First-principles data

trigonal Pt₂Ge [#157], Ga atom occupying a Pt lattice site (11-fold site), 1 in every 18 substituted; DFT-HSE06; substitution energy: 0.48 eV